Calculated properties

rev-vdW-DF2 predicts that the band of the Hf-O stretch of OH bonded to Hf (one mode per cell) at the reacting site after the step Hf-O-H* + ZnEt2 → Hf-O-ZnEt* + C2H6 (earlier: HfCl4 binds at O-H and loses Cl as HCl, then H2O replaces the grafted group's Cl with OH, releasing HCl (three times)) on α-cristobalite SiO2(101) with 4.9 single silanols per nm² (1.6 nm² cell) (remark: such values missed their lab check in r2SCAN+rVV10; the product may have lower forms; less sure, as it couples to atoms that were held) has a harmonic wavenumber of 602 cm-1.